According to GGA-PBEsol, CoNiCu3 (Cm) has a shortest Cu–neighbor distance in the first coordination shell of 2.489 Å and a longest Cu–neighbour distance in the first coordination sphere of 2.541 Å.
According to r²SCAN, Co4Cu5Ni (P2/m) has a shortest Cu–neighbor distance in the first coordination shell of 2.435 Å and a longest Cu–neighbour distance in the first coordination sphere of 2.571 Å.
At the r²SCAN level, Cu2SiSe3 (Cc) shows a shortest Cu–neighbor distance in the first coordination shell of 2.385 Å and a longest Cu–neighbour distance in the first coordination sphere of 2.461 Å.
According to r²SCAN, Cu3AgZn2Si2Te8 (C2) has a shortest Cu–neighbor distance in the first coordination shell of 2.543 Å and a longest Cu–neighbour distance in the first coordination sphere of 2.577 Å.
At the r²SCAN level, Cu2ZnSi2 (C2/m) shows a shortest Cu–neighbor distance in the first coordination shell of 2.367 Å and a longest Cu–neighbour distance in the first coordination sphere of 2.661 Å.
According to HSE06, CuNb13O33 (C2/m) has a shortest Cu–neighbor distance in the first coordination shell of 1.817 Å and a longest Cu–neighbour distance in the first coordination sphere of 1.817 Å.
According to GGA-PBEsol, ReAu3Cu (C2/c) has a shortest Cu–neighbor distance in the first coordination shell of 2.701 Å and a longest Cu–neighbour distance in the first coordination sphere of 2.979 Å.
According to r²SCAN, Ca2Au2Cu3 (C2/m) has a shortest Cu–neighbor distance in the first coordination shell of 2.495 Å and a longest Cu–neighbour distance in the first coordination sphere of 3.198 Å.
According to r²SCAN, CuSn2Sb3 (Cm) has a shortest Cu–neighbor distance in the first coordination shell of 2.532 Å and a longest Cu–neighbour distance in the first coordination sphere of 2.569 Å.
According to r²SCAN, Ag6Cu (C2/m) has a shortest Cu–neighbor distance in the first coordination shell of 2.747 Å and a longest Cu–neighbour distance in the first coordination sphere of 2.935 Å.
At the r²SCAN level, Cu5Ge (C2/m) shows a shortest Cu–neighbor distance in the first coordination shell of 2.505 Å and a longest Cu–neighbour distance in the first coordination sphere of 2.616 Å.
At the r²SCAN level, Sn2Cu5S7 (C2) shows a shortest Cu–neighbor distance in the first coordination shell of 2.274 Å and a longest Cu–neighbour distance in the first coordination sphere of 2.324 Å.
According to GGA-PBEsol, MnCu3Fe6Al6 (C2) has a shortest Cu–neighbor distance in the first coordination shell of 2.464 Å and a longest Cu–neighbour distance in the first coordination sphere of 2.959 Å.
According to HSE06, wurtzite-kesterite Cu2ZnSiS4 has a shortest Cu–neighbor distance in the first coordination shell of 2.310 Å and a longest Cu–neighbour distance in the first coordination sphere of 2.378 Å.
At the r²SCAN level, RhCu4Al5 (C2/m) shows a shortest Cu–neighbor distance in the first coordination shell of 2.400 Å and a longest Cu–neighbour distance in the first coordination sphere of 2.822 Å.
At the r²SCAN level, CuNbO3 (C2/m) shows a shortest Cu–neighbor distance in the first coordination shell of 1.799 Å and a longest Cu–neighbour distance in the first coordination sphere of 1.869 Å.